{"formula": "monoclinic CuInO", "sg": "C2/c, #15", "case": "at 2.5 GPa", "xc": "SCAN", "theoretical band gap [eV]": 0.00}
{"formula": "ordered W0.5Mo0.5S2", "case": "2D sheet, uniaxially strained in-plane by +1.5%, normal to a shortest lattice vector, remaining dimensions unchanged", "xc": "HSE06 hybrid DFT", "theoretical band gap [eV]": 2.05}
{"formula": "delafossite CuInO2", "sg": "R-3m", "xc": "r2SCAN meta-GGA", "theoretical band gap [eV]": 0.68}
{"formula": "GaIn5Se6", "case": "2D sheet, under an in-plane biaxial strain of +1.5%", "xc": "GLLB-SC", "theoretical band gap [eV]": 2.24}
{"formula": "In2GaAlO6", "sg": "P-6m2", "xc": "r2SCAN meta-GGA", "theoretical band gap [eV]": 2.51}
{"formula": "rhombohedral BiS2Tl", "sg": "R-3m, #166", "case": "at 2 GPa", "xc": "r2SCAN meta-GGA", "theoretical band gap [eV]": 0.57, "measured": "BiS2Tl (R-3m) at ambient pressure: band gap = 0.4 eV"}
{"formula": "trigonal ordered TiSnS3.5Se0.5", "sg": "P3m1, #156", "case": "uniaxially strained by +2.4% along [1-100]", "xc": "DFT-LDA", "theoretical band gap [eV]": 0.00}
{"formula": "double perovskite La2MgO6Ti", "xc": "HSE06 hybrid DFT", "theoretical band gap [eV]": 4.83}